Calculated properties

Task: estimate the r2SCAN+U+rVV10 result for trigonal CaMn2I6 in P-31m.
Answer: bulk elastic modulus 17 GPa

Task: estimate the r2SCAN+rVV10 result for C22H24N4O4Zn in P-1.
Answer: principal component of the electric field gradient at the zinc site -3.34 ×10²¹ V/m², zinc electric field gradient (EFG) asymmetry parameter 0.77, Zn NQCC (absolute value) 9.85 MHz and max. NQR freq. (Zn) 2.71 MHz

Q: What does DFT (r2SCAN) give for monoclinic YMg9Zn3 in C2/m?
A: The minimum magnesium–zinc bond distance d_min is 2.76 Å, the smallest zinc–zinc separation d_min is 2.76 Å and the minimum yttrium–magnesium bond distance d_min is 3.43 Å.

Q: What does DFT (r2SCAN) give for orthorhombic LaAuZn2Al in Imm2?
A: The position of the reflectivity dip is 420 nm and the dip reflectance is 44 %.

Task: estimate the DFT (r2SCAN) result for trigonal Ti8Ga4CN3 in P-3m1.
Answer: position of the reflectivity dip 700 nm and dip reflectance 51 %

Task: estimate the DFT (r2SCAN) result for monoclinic Ca2Zn3Ga2 in C2/m.
Answer: calculated bandgap energy 0.0 eV

Q: What does r2SCAN+U give for Co2FeO4 in Imma?
A: The elastic tensor component C44 is 93.2 GPa, the elastic tensor component C55 is 97.9 GPa and the elastic tensor component C66 is 47.8 GPa.

Task: estimate the DFT (r2SCAN) result for orthorhombic InSn4 in Cmmm.
Answer: Sn 5p PDOS per atom integrated over occupied states 2.4 and barycentre of the filled part of the Sn 5p band referenced to the Fermi energy -3.18 eV

Q: What does r2SCAN+rVV10 give for triclinic C14H4S12 in P-1?
A: The Pugh's ductility index (B/G) is 1.75, the longitudinal sound velocity is 3.59 km s⁻¹, the shear-wave speed cs is 2.05 km s⁻¹, the average sound velocity is 2.27 km s⁻¹, the Debye temperature TD is 274 K and the κph,min is 0.70 W/m-K.

Task: estimate the r2SCAN+U shifted to the HSE06 gap result for orthorhombic CaMnSiO4 in Cmcm.
Answer: long-wavelength limit of the optical refractive index n∞ 1.75, clamped-ion dielectric permittivity ε(∞) 3.05, index of refraction at 589 nm 1.77, long-wavelength refractive-index anisotropy 0.035, birefringence at 589 nm 0.036 and Abbe number 47
Experimentally, CaMnSiO4 (glaucochroite, Pnma) has a refractive index of 1.723 (at 589 nm, middle principal value). Experimentally, CaMnSiO4 (glaucochroite, olivine type, Pnma) has a size of the birefringence of 0.055 (single crystal, at 589 nm, slag crystals, slightly off-stoichiometric with minor Mg, polarizing microscope).

Task: estimate the DFT (r2SCAN) result for orthorhombic Mg2RuIn in Imm2.
Answer: In NQCC (absolute value) 148 MHz and max. NQR freq. (In) 24.6 MHz

Q: What does DFT (r2SCAN) give for Ti3CSe3 in P21/m?
A: The ε′(633 nm) is 8.2 and the Im(ε) at 633 nm is 11.

Task: estimate the r2SCAN+rVV10 result for 121Sb Mössbauer spectroscopy of orthorhombic Hg2AlSbCl4 in Pbcn.
Answer: Sb IS vs. InSb 0.47 mm/s, eQV_zz(Sb) -1.31 mm/s, principal component of the electric field gradient at the antimony site 2.99 ×10²¹ V/m² and antimony electric field gradient (EFG) asymmetry parameter 0.71

Q: What does r2SCAN+rVV10 give for monoclinic NaPmBr4 in P2/m?
A: The me* is 1.20 m₀.

Q: What does DFT (r2SCAN) give for monoclinic CrAu8Zn2 in C2/m?
A: The DOS at the Fermi level (SOC included) is 0.32 per eV per atom.

Q: What does DFT (r2SCAN) give for tetragonal V2Ru3Pt in I41/amd?
A: The ⟨V_Bader⟩(V) is 9.5 Å^3, the ⟨V_Bader⟩(Ru) is 15.5 Å^3 and the ⟨V_Bader⟩(Pt) is 16.8 Å^3.